First-principles data

| formula | space group | case | functional | remark | result |
|---|---|---|---|---|---|
| Si | - | nitrogen–platinum complex (N_Si–Pt_Si), net spin moment: 0 μB for charge +1, 1 μB for charge 0 | r²SCAN | one charge is never the lowest (negative U); such values missed their lab check | luminescence band width at 0 K for capture of an electron by the defect with charge +1 0.06 eV; full width at half maximum of the emission band at 0 K for hole capture at charge 0 0.11 eV |
| [Ge(OH)6]²⁻(aq) + C9H7NO(aq) ⇌ [Ge(C9H6NO)(OH)5]²⁻(aq) + H2O | - | ligand, in any protonation state: 8-hydroxyquinolinate | PBE0-D3(BJ)/SMD//B3LYP-D4 with 12 explicit outer waters | not checked against measurements, and ωB97M-V/SMD's mean absolute error on binding constants is 2.5 log units | log10 equilibrium constant (25 °C) 3.1 |
| Si_C substitutional defect near the nitrided SiO2/4H-SiC(11-20) interface | - | site coordinated to 4 Si in the 4H-SiC layer, at a distance of 5.3 Å from interface 2 | HISS | one site in one model; the same calculation in HSE06 missed its lab check | Hubbard U of the defect level, U_eff, with q = +1 as the middle charge state 0.49 eV |
| hafnon (HfSiO4) | - | boron–silicon complex (B_Si–Si_Hf), charge 0, spin 1/2, about C1 symmetry, nucleus: Hf with 8 O at 2.00 to 2.49 Å, 2.49 Å from the atom with the most spin | DD-PBE0 on HSE06 geometries | a lower, rearranged state exists; the isotropic part lacks core polarization | isotropic hyperfine coupling constant of ¹⁷⁷Hf -12.6 MHz; ¹⁷⁷Hf dipolar HFC A_dip (A∥ = A_iso + 2A_dip) -0.59 MHz |
| gas-phase formation of Mo(CH3)4Cl and Al(CH3)2Cl from Mo(CH3)3Cl2 and Al(CH3)3 via ligand exchange | - | - | r²SCAN-D4//ωB97X-D3(BJ) | not checked against measurements | H(products) − H(reactants) at 298 K -25.0 kJ/mol |
| Ge substituting for Ta in amorphous Ta50N32O18 | - | mean across local environments, one per site | PBEsol on r²SCAN geometries | not checked against measurements; a learned potential made the glass | substitution energy with bulk Ge and bulk Ta as reference states 1.69 eV |
| monoclinic HfO2 | - | yttrium–lithium complex (Y_Hf–Li_i), charge state -1, total spin 1/2, approximate point group C1 | HSE | this charge is never the stable one | total net spin on hafnium atoms 0.63 electrons; total net spin on lithium atoms 0.01 electrons; total net spin on oxygen atoms 0.37 electrons; total net spin on yttrium atoms 0.00 electrons |
| interstitial Si near the interface of Si4O5N2 on Si(001) | - | depth 1.6 Å in Si (interface 1), bonded to 5 Si in charge state +2 and to 4 Si in charge state -1 | HSE | one site in one model; one charge is only metastable; the defect moves or rebonds away from this site; this method missed its lab check | energy level above the valence band of silicon for a vertical change of charge state from -1 to 0 1.27 eV; Franck-Condon shift in the final state of the -1 → 0 charge transition 0.17 eV; 1D configuration coordinate offset ΔQ, charge states 0/-1 2.7 amu^½ Å |
| amorphous Ga-Zn oxide (Ga:Zn = 5:1) | - | O atom (bonded to 3 Ga; 3.18 Å from the defect) at an O vacancy (charge 0; the missing O was bonded to 3 Ga; nearest metals Ga at 1.6 Å, Ga at 1.7 Å, Ga at 2.1 Å, Zn at 2.8 Å and Ga at 3.0 Å) | r²SCAN | such values missed their lab check; a learned potential made the glass | nuclear quadrupole coupling constant C_Q of ¹⁷O 3.70 MHz; quadrupolar asymmetry 0.58 |
| rearranged form of bare β-Si3N4(0001), after adsorbing 4.7 HF per nm² | - | removal of one surface atom as NH3(g), 1.50 nm² cell | HSE06//r²SCAN+rVV10 | not checked against measurements; a rebuilt layer, which a real surface needn't reach; an upper bound | removal energy at the easiest site found, with any ligands taken from the surface 5.88 eV |
| cubic C | Fd-3m | boron–oxygen complex (B_C–O_C), global-minimum configuration found for each charge state | HSE | the spin is unsure | Fermi level above E_V at which the stable charge state changes between 0 and -1, for a hydrostatic volume change of -1.5% 3.649 eV; Fermi level above E_V at which the stable charge state changes between 0 and -1, for a hydrostatic volume change of +1.5% 3.496 eV; charge transition level ε(0/-1) relative to the VBM at -2% biaxial strain in the (001) plane, most favorable defect orientation 3.497 eV; charge transition level ε(0/-1) relative to the VBM at +2% biaxial strain in the (001) plane, most favorable defect orientation 3.083 eV; (0/-1) charge transition level above the VBM at -1% strain under uniaxial stress along [110], most favorable defect orientation 3.496 eV; (0/-1) charge transition level above the VBM at +1% strain under uniaxial stress along [110], most favorable defect orientation 3.491 eV |
| decomposition SiH3CH3* → CH3* + SiH3* at 0.6 iPr-dad nm⁻² precoverage on Co/Si-terminated CoSi(100) | - | 1.56 nm² cell, iPr-dad: 1,4-diisopropyl-1,4-diazabutadiene | harmonic transition-state theory on RPBE//rev-vdW-DF2 | the barrier may be too high, as the path starts above the reactants' lowest state | log10 k_b (s⁻¹ per site, unit coverages) at 300 °C 2.7; log₁₀ of the reaction probability per gas-surface collision at 300 °C, without blocking by the layer -10.9 |
| AlH(N(CH3)2)2 adsorbed on Al/Cu-terminated θ-CuAl2(101) | - | - | rev-vdW-DF2 | this method missed its lab check on binding energies | adsorption Gibbs free energy ΔG_ads(T, p) at T = 200 °C and p = 10 Pa, harmonic approximation -0.79 eV; adsorption Gibbs free energy ΔG_ads(T, p) at T = 300 °C and p = 10 Pa, harmonic approximation -0.48 eV; adsorption Gibbs free energy ΔG_ads(T, p) at T = 400 °C and p = 10 Pa, harmonic approximation -0.17 eV |
| SiO2 with an underlying Si3N4 layer | - | Si atom (bonded to 1 O at 1.79 Å and 4 N at 1.79 to 2.00 Å; bonded to the added O; 3.2 Å into the amorphous Si3N4 from the interface) at interstitial O (charge -2; 2.6 Å into the amorphous Si3N4 from the interface) in a stack | r²SCAN ΔSCF on HSE06 geometries | atoms' shifts narrowly missed their lab check; one small model of the interface; the frozen core made Si's shifts 12% too large in test molecules | Si 2p BE shift (reference: mean peak position inside the amorphous Si3N4, defect absent) -0.62 eV |
| Pt(111) surface reaction H* + Al(CH3)* → CH4* + Al* | - | - | r²SCAN+rVV10//rev-vdW-DF2 | this method puts whole depositions too far uphill | surface reaction energy ΔE, each adsorbate in its own cell 0.86 eV |
| metal-insulator-metal stack (amorphous HfO2, W(110) electrodes, O excess of 6.2 atoms/nm²) | - | Hf atom (bonded to 6 O at 2.05 to 2.42 Å and 1 N at 2.10 Å; bonded to the added N; 3.0 Å into the amorphous HfO2 from the electrode's outer plane) at N on O's site (1.3 Å outside the electrode's outer plane) in a stack | PBEsol ΔSCF on r²SCAN geometries | atoms' shifts narrowly missed their lab check; one small model of the interface; the stack has a lower, rebuilt form; without the defect, a final state screened by an electron from the metal, up to 1 eV under the poorly screened one; a final state screened by an electron from the metal, up to 1 eV under the poorly screened one; the frozen core made Hf's shifts 21% too large in test molecules | Hf 4f core-level shift (CLS) referenced to the same atom in the defect-free cell -0.29 eV; initial-state contribution to the Hf 4f core-level shift relative to the same atom without the defect -0.13 eV; final-state term of ΔE_B(Hf 4f) relative to the same atom in the defect-free model -0.16 eV |
| the aqueous conversion of [Co(C5H7O2)2(H2O)2] (octahedral, quartet, ligand bound by 4 carbonyl O) to [Co(C5H7O2)2] (tetrahedral, quartet, ligand bound by 4 carbonyl O) | - | balanced by liquid water; ligand, in any protonation state: acetylacetonate | LC-ωPBE-D3(BJ)/SMD//B3LYP-D4 with no outer waters | not checked against measurements | Gibbs energy change under standard-state conditions at 25 °C -0.6 kJ/mol |
| Ruddlesden-Popper phase Ca5Ti4O13 | - | sp. gr. Cmc21, zero external stress, indexed on the ideal Ruddlesden-Popper cell, b ≥ a | r²SCAN+rVV10 | - | a-axis length 3.819 angstrom; b lattice parameter 3.819 angstrom; unit-cell dimension c 34.556 angstrom; volume per formula unit 252.00 Å^3 |
| the gas-phase dissociative electron attachment e⁻ + MoCl4(thf)2 → MoCl3(thf)2 + Cl⁻ | - | thf: tetrahydrofuran | PBE0-D3(BJ)//ωB97X-D3(BJ) | not checked against measurements | thermochemical threshold at 0 K -0.54 eV |
| anatase TiO2 | - | gadolinium at the titanium position (Gd_Ti) | r²SCAN with HSE06 band edges | such peaks were too low in GaN; this method missed its lab check on levels | E_em (radiative e⁻ capture, initial charge 0) 1.45 eV |
| distorted cubic TaN(100) without adsorbates | - | surface Ta atom (bonded to H and 4 N, and to Si of the adsorbate; 0.5 Å below the adsorbate-free surface's top heavy atom; one of 2 alike) beside reacted SiH3 (split into SiH (on N and Ta) and 2 × H (on Ta)), areal coverage of 0.65 per square nanometer | RPBE ΔSCF on r²SCAN+rVV10 geometries | its lab check passed, but had no case like this; the thin slab distorts; the surface is metastable, as it has a lower form; the slab is probably too thin, so it may be 0.4 eV off; other products may be lower | binding energy offset of the tantalum 4f7/2 photoemission peak from the substrate's own peak -0.95 eV |
| 4-atom Nb nucleus on an Ag(111) substrate | - | minimum-energy configuration found, non-reacted with the surface | GGA-PBEsol | the same calculation in r2SCAN+rVV10 missed its lab check | −E_form per atom of the adsorbed cluster, relative to isolated adatoms (positive = stable) 2.57 eV; energy to remove one atom from the cluster as an isolated adatom 3.50 eV; E/atom above the bulk metal 2.04 eV; fragmentation energy into adsorbed clusters of 2 and 2 atoms 2.84 eV |
| Ge | - | substitutional tungsten (W_Ge), net spin moment: 2 μB for charge 0, 1 μB for charge -1 | HSE06 + one-dimensional multiphonon theory | the spin is unsure; from an extrapolated curve; other routes probably dominate; such values missed their lab check badly, and real capture can be far faster | direct non-radiative multiphonon capture cross-section for electrons at room temperature, defect initially in charge state 0 1.6e-19 cm²; direct non-radiative multiphonon capture cross-section for electrons at 150 K, defect initially in charge state 0 2.9e-19 cm²; direct non-radiative multiphonon capture cross-section for electrons at 450 K, defect initially in charge state 0 1.1e-19 cm²; electron trapping coefficient at room temperature via direct multiphonon emission, trap charge state 0 prior to capture 4.1e-12 cm³/s; E_a of the electron capture cross section around 300 K, defect initially in charge state 0 -0.02 eV |
| 4H-SiC | - | carbon–titanium complex (C_Si–Ti_Si), 4H polytype, charge -1, spin 1/2, on the quasi-cubic site of Si and the quasi-cubic site of Si, about C1 symmetry, nucleus: Si with 4 C at 1.84 to 1.90 Å, 3.17 Å from the atom with the most spin | HSE | the isotropic part lacks core polarization | ²⁹Si principal hyperfine coupling constant (smallest in magnitude) -29.0 MHz; intermediate-magnitude principal value of the ²⁹Si hyperfine tensor -29.3 MHz; ²⁹Si A-tensor eigenvalue of greatest magnitude -33.2 MHz |